## rhombohedral Ga2 In3 P2 Sb3 (space group R3m), -1% uniaxial strain along [0001]
PBEsol results
V/N: 28.4 Å3/atom

## tetragonal Cd1 P4 Sn2 Sr1 (space group I-4)
PBEsol results
wavenumber of the lowest-lying optical phonon at the Brillouin zone centre (negative if imaginary): 46.43 cm-1